{"compound": "tetragonal EuAg2GaGe", "space_group": "I4mm, No. 107", "method": "r2SCAN meta-GGA", "minimum optical phonon frequency ω_min at the Γ point (imaginary modes negative) [cm⁻¹]": 58.88}
{"compound": "tetragonal CsRbCd2P2", "space_group": "P4mm, No. 99", "system": "+1.6% biaxial strain in the (001) plane", "method": "DFT (PBEsol)", "minimum optical phonon frequency ω_min at the Γ point (imaginary modes negative) [cm⁻¹]": 61.35}
{"compound": "monoclinic AuPS2", "space_group": "Pm, No. 6", "method": "r²SCAN+D3(BJ)", "minimum optical phonon frequency ω_min at the Γ point (imaginary modes negative) [cm⁻¹]": 103.8}
{"compound": "Ru2CuPtO8", "space_group": "Immm", "system": "-1% biaxial strain in the (100) plane", "method": "r2SCAN meta-GGA", "minimum optical phonon frequency ω_min at the Γ point (imaginary modes negative) [cm⁻¹]": 46.88}
{"compound": "rhombohedral Ba3Y4O9", "space_group": "R-3, No. 148", "method": "MACE-MPA-0+D3(BJ) (machine-learned potential)", "minimum optical phonon frequency ω_min at the Γ point (imaginary modes negative) [cm⁻¹]": -141.7}
{"compound": "rhombohedral Mg2Zn3SSe4", "space_group": "R3m, No. 160", "system": "+0.8% biaxial strain in the (10-10) plane", "method": "r2SCAN meta-GGA", "minimum optical phonon frequency ω_min at the Γ point (imaginary modes negative) [cm⁻¹]": 37.27}
{"compound": "rhombohedral Lu2C3N6", "space_group": "R-3c, No. 167", "method": "HSE06 hybrid DFT", "minimum optical phonon frequency ω_min at the Γ point (imaginary modes negative) [cm⁻¹]": 55.68}
{"compound": "rhombohedral CsSbS2", "space_group": "R3m, No. 160", "method": "DFT (PBEsol)", "minimum optical phonon frequency ω_min at the Γ point (imaginary modes negative) [cm⁻¹]": 35.72}
{"compound": "tetragonal Pt5Zn", "space_group": "P4/mmm, No. 123", "method": "DFT (PBEsol)", "minimum optical phonon frequency ω_min at the Γ point (imaginary modes negative) [cm⁻¹]": 48.81, "e-ph resistivity at 300 K (I ∥ ab) [μΩ cm]": 12.95, "phonon-limited resistivity along the c axis at 300 K [μΩ cm]": 26.06, "electron-phonon coupling parameter": 0.566, "mean free path le of conduction electrons at 300 K [nm]": 5.652}
{"compound": "Pb2Sn2MgTe5", "space_group": "R3m", "method": "r2SCAN meta-GGA", "minimum optical phonon frequency ω_min at the Γ point (imaginary modes negative) [cm⁻¹]": 23.54}
{"compound": "HfTiRu2", "space_group": "Fm-3m", "system": "+2.4% biaxial strain in the (001) plane", "method": "HSE06 hybrid DFT", "minimum optical phonon frequency ω_min at the Γ point (imaginary modes negative) [cm⁻¹]": 166.3}
{"compound": "trigonal Al3Co2", "space_group": "P-3m1, No. 164", "method": "HSE06 hybrid DFT", "minimum optical phonon frequency ω_min at the Γ point (imaginary modes negative) [cm⁻¹]": 215.3}
{"compound": "orthorhombic InAl2NAs2", "space_group": "Imm2, No. 44", "system": "-2.25% biaxial strain in the (100) plane, other dimensions held", "method": "HSE06 hybrid DFT", "minimum optical phonon frequency ω_min at the Γ point (imaginary modes negative) [cm⁻¹]": 100.9}
{"compound": "PtInSi", "space_group": "F-43m", "method": "SG4", "minimum optical phonon frequency ω_min at the Γ point (imaginary modes negative) [cm⁻¹]": 168.8}
{"compound": "orthorhombic YLaSi2", "space_group": "Amm2, No. 38", "method": "DFT (PBEsol)", "minimum optical phonon frequency ω_min at the Γ point (imaginary modes negative) [cm⁻¹]": 131.8, "electron-phonon coupling parameter": 0.324, "mean free path le of conduction electrons at 300 K [nm]": 5.057}
{"compound": "rhombohedral Ga5P2As2Sb", "space_group": "R3m, No. 160", "method": "DFT (PBEsol)", "minimum optical phonon frequency ω_min at the Γ point (imaginary modes negative) [cm⁻¹]": 38.32, "directionally averaged lattice thermal conductivity κL at 300 K [W/m-K]": 18.84, "lattice thermal conductivity perpendicular to the c axis at 300 K [W/m-K]": 22.34, "average κL at 300 K (isotopically pure) [W/m-K]": 19.23}
{"compound": "tetragonal Fr2MnI2Cl4", "space_group": "I4/mmm, No. 139", "system": "+0.5% biaxial strain in the (001) plane", "method": "DFT (PBEsol)", "minimum optical phonon frequency ω_min at the Γ point (imaginary modes negative) [cm⁻¹]": 31.82}
{"compound": "orthorhombic Li4CuNCl2", "space_group": "Immm, No. 71", "method": "DFT (PBEsol)", "minimum optical phonon frequency ω_min at the Γ point (imaginary modes negative) [cm⁻¹]": 105.3}
{"compound": "tetragonal Rb2TeO4", "space_group": "I4/mmm, No. 139", "method": "DFT (PBEsol)", "minimum optical phonon frequency ω_min at the Γ point (imaginary modes negative) [cm⁻¹]": 95.18, "average electronic part of the relative permittivity": 3.798, "directionally averaged lattice thermal conductivity κL at 300 K [W/m-K]": 3.606, "lattice thermal conductivity perpendicular to the c axis at 300 K [W/m-K]": 4.756, "average κL at 300 K (isotopically pure) [W/m-K]": 3.621, "direction-averaged n(0)": 1.949}
{"compound": "cubic Na2WO4", "method": "DFT (PBEsol)", "minimum optical phonon frequency ω_min at the Γ point (imaginary modes negative) [cm⁻¹]": 89.79, "directionally averaged lattice thermal conductivity κL at 300 K [W/m-K]": 2.117, "average κL at 300 K (isotopically pure) [W/m-K]": 2.131}
{"compound": "Ag3SO4F", "space_group": "P-43m", "method": "DFT (PBEsol)", "minimum optical phonon frequency ω_min at the Γ point (imaginary modes negative) [cm⁻¹]": 30.25, "average electronic part of the relative permittivity": 3.960, "direction-averaged n(0)": 1.990, "extraordinary minus ordinary refractive index": 0.000}
{"compound": "LiNbO3-type ZnGeO3", "space_group": "R3c", "method": "r2SCAN meta-GGA", "minimum optical phonon frequency ω_min at the Γ point (imaginary modes negative) [cm⁻¹]": 125.8, "average electronic part of the relative permittivity": 4.293, "direction-averaged n(0)": 2.072, "extraordinary minus ordinary refractive index": -0.025}
{"compound": "tetragonal Cs2SrF4", "space_group": "I4/mmm, No. 139", "method": "PET-MAD-S 1.6 (machine-learned potential)", "minimum optical phonon frequency ω_min at the Γ point (imaginary modes negative) [cm⁻¹]": 38.68}
{"compound": "orthorhombic MgMn3STe3", "space_group": "Amm2, No. 38", "method": "PET-OMat-S (machine-learned potential)", "remark": "not the ground state", "minimum optical phonon frequency ω_min at the Γ point (imaginary modes negative) [cm⁻¹]": 36.05}
{"compound": "rhombohedral Ti3Mo2Si2C7", "space_group": "R3m, No. 160", "system": "-1.5% biaxial strain in the (0001) plane", "method": "SevenNet-0 (machine-learned potential)", "minimum optical phonon frequency ω_min at the Γ point (imaginary modes negative) [cm⁻¹]": 18.64}
{"compound": "MgZn5Se6", "space_group": "P3m1", "method": "r2SCAN meta-GGA", "minimum optical phonon frequency ω_min at the Γ point (imaginary modes negative) [cm⁻¹]": 30.05, "average electronic part of the relative permittivity": 5.924, "direction-averaged n(0)": 2.434, "extraordinary minus ordinary refractive index": -0.007}
{"compound": "hexagonal PtSn", "space_group": "P63/mmc, No. 194", "system": "on the lattice of TiSn", "method": "r2SCAN meta-GGA", "minimum optical phonon frequency ω_min at the Γ point (imaginary modes negative) [cm⁻¹]": 32.47}
{"compound": "monoclinic Sr2Ag3Al", "space_group": "Cm, No. 8", "method": "PET-MAD-S 1.6 (machine-learned potential)", "minimum optical phonon frequency ω_min at the Γ point (imaginary modes negative) [cm⁻¹]": 61.10}
{"compound": "monoclinic BiNbO4", "space_group": "C2/c, No. 15", "method": "r2SCAN meta-GGA", "minimum optical phonon frequency ω_min at the Γ point (imaginary modes negative) [cm⁻¹]": 68.50}
{"compound": "rhombohedral LiCuHfBr6", "space_group": "R3, No. 146", "system": "+2.25% shear strain between [1-100] and [0001]", "method": "PET-OMat-S+D3(BJ) (machine-learned potential)", "minimum optical phonon frequency ω_min at the Γ point (imaginary modes negative) [cm⁻¹]": 47.93}
{"compound": "cubic NbRh3", "space_group": "Pm-3m, No. 221", "system": "+3% biaxial strain in the (110) plane, other dimensions held", "method": "PET-OMat-S (machine-learned potential)", "minimum optical phonon frequency ω_min at the Γ point (imaginary modes negative) [cm⁻¹]": 94.34}
{"compound": "orthorhombic SnSe", "space_group": "Fmm2, No. 42", "system": "at 4 GPa", "method": "DFT-LDA", "minimum optical phonon frequency ω_min at the Γ point (imaginary modes negative) [cm⁻¹]": 46.62}